1. reaction MoH2(EtCp)2* → MoH(EtCp)2* + H* on Mo(110): RPBE//rev-vdW-DF2 (remark: this method puts whole depositions too far uphill) ΔE_rxn (species adsorbed separately) 0.01 eV
2. the reaction SiH3N(C(CH3)(NCH3))(CH3)* → SiH2N(C(CH3)(NCH3))(CH3)* + H* on Si-terminated CoSi2(111): r²SCAN+rVV10//rev-vdW-DF2 (remark: not checked against measurements) ΔE_rxn (species adsorbed separately) -1.90 eV
3. the reaction SiClN(CH3)2* → N(CH3)2* + SiCl* on Si-terminated Mo3Si(110): optB88-vdW//rev-vdW-DF2 (remark: not checked against measurements) ΔE_rxn (species adsorbed separately) 0.38 eV
4. clean Co(0001), reaction Hf(NMe2)4 → Hf(NMe2)3* + NMe2* (Hf(NMe2)4 = tetrakis(dimethylamido)hafnium) at a full inhibitor layer of acetylacetone (enol) (bound by Hacac → C5H7O2* + ½ H2; 2.7 per nm²), less one molecule per cell,, surface cell area 1.47 nm²: rev-vdW-DF2//r²SCAN+rVV10 (remark: not checked against measurements; the inhibitors move aside, over an unknown barrier) energy of the adsorbed products relative to the separated reactants -0.67 eV
5. (110) surface of silicon with every outermost atom terminated by a single hydrogen atom, etch step (*Si)SiF3 + HF(g) + NH3(g) → *SiH + NH3(g) + SiF4(g) (HF breaking the last Si-Si back bond, with NH3 as the proton's relay; once the site has reacted with 2 HF), cell area 1.25 nm²: HSE06-D3(BJ)//r²SCAN+rVV10 (remark: not checked against measurements; may include the relief of strain in an etched pit) energy of the separated products relative to the separated reactants -2.38 eV, reaction energy ΔE_r (free reactants to adsorbed products, desorption excluded) -2.81 eV, product desorption energy (total for both gas molecules) 0.43 eV
6. reaction Ti(cyclo[CCHCHCHCHCH])* → Ti* + cyclo[CCHCHCHCHCH]* on Si-terminated TiSi(210) (axes b < c < a): rev-vdW-DF2 (remark: this method puts whole depositions too far uphill) ΔE_rxn (species adsorbed separately) 1.95 eV
7. Cu–I bond cleavage in adsorbed CuI on Cu(111), leaving Cu* and I*: optB88-vdW//rev-vdW-DF2 (remark: this method puts whole depositions too far uphill) ΔE_rxn (species adsorbed separately) 0.04 eV
8. SiOCH model surface of methylated a-SiO2 (2.8 Si-CH3/nm², 1.4 OH/nm²), reaction Ru(tmm)(CO)3 → Ru(tmm)(CO)2* + CO (Ru(tmm)(CO)3 = tricarbonyl(trimethylenemethane)ruthenium) at a full inhibitor layer of butanoic acid (bound by nPrCOOH + OH* → C4H7O2* + H2O; 0.7 per nm²), surface cell area 1.45 nm²: optB88-vdW//r²SCAN+rVV10 (remark: not checked against measurements; one patch of a glass that a learned potential made; the slab may have a lower form) energy of the adsorbed products relative to the separated reactants 0.60 eV, energy of the separated products relative to the separated reactants 0.86 eV
9. the reaction SiCl3F* → SiCl2F* + Cl* on Si-terminated C49-TiSi2(021) (axes a < c < b): r²SCAN+rVV10//rev-vdW-DF2 (remark: not checked against measurements) ΔE_rxn (species adsorbed separately) -1.24 eV
10. amorphous WO3 with 4.1 OH per nm² (a model of tungsten's native oxide), reaction OH* + AcOH → OAc* + H2O (AcOH = acetic acid), 1.46 nm² cell: rev-vdW-DF2//r²SCAN+rVV10 (remark: not checked against measurements; one patch of a glass that a learned potential made) energy of the separated products relative to the separated reactants -0.17 eV
11. hydrogenated amorphous carbon (a-C:H, 36 at.% H, C96H54 cell), reaction C=C + HF → C(F)-CH of one molecule with one C=C bond, at one 1.32 Å bond picked as typical, with the attacked C bonded to 3 C, and the double bond's other C to 3 C at angles of 116° and 126° to the bond: r²SCAN+rVV10 (remark: this method missed its lab check on reaction energies; the glass is a bond-switching model) E(product) − E(empty glass) − E(free molecule) 0.49 eV
12. CH3F(ads) → CH3(ads) + F(ads) on the Ru(0001) surface: rev-vdW-DF2 (remark: not checked against measurements) ΔE_rxn (species adsorbed separately) -1.24 eV
13. B2* dissociation into 2 B* on the Al/Ni-terminated NiAl(110) surface: rev-vdW-DF2 (remark: not checked against measurements; the surface itself rearranges) ΔE_rxn (species adsorbed separately) 0.02 eV
14. hydroxylated m-ZrO2(-111), bridging OH coverage 4.5 nm⁻², reaction O-H* + MoO2Cl2 → O-MoO2Cl* + HCl at a full inhibitor layer of (dimethylamino)trimethylsilane (bound by SiMe3(NMe2) + H* → SiC3H9* + C2H7N; 3.0 per nm²), less one molecule per cell,, surface cell area 1.33 nm²: ωB97M-V//r²SCAN+rVV10 (remark: not checked against measurements) energy of the separated products relative to the separated reactants -1.40 eV
15. β-Mo2N(001) surface reaction Mo(NH)F6(ad) + H(ad) → Mo(NH)F5(ad) + HF(ad) (Mo/N termination): RPBE//rev-vdW-DF2 (remark: this method puts whole depositions too far uphill) ΔE_rxn (species adsorbed separately) 0.04 eV
16. amorphous HfO2 surface bearing 6.7 OH groups per nm², reaction O-H* + HfCp(NMe2)3 → O-Hf(C5H5)(NMe2)2* + HNMe2 (HfCp(NMe2)3 = (cyclopentadienyl)tris(dimethylamido)hafnium) at a full inhibitor layer of bis(dimethylamino)dimethylsilane (bound by SiMe2(NMe2)2 + H* → SiC4H12N* + C2H7N; 1.7 per nm²), less one molecule per cell,, surface cell area 1.19 nm²: HSE06-D3(BJ)//r²SCAN+rVV10 (remark: not checked against measurements; one patch of a glass that a learned potential made) energy of the adsorbed products relative to the separated reactants -1.64 eV, energy of the separated products relative to the separated reactants -1.38 eV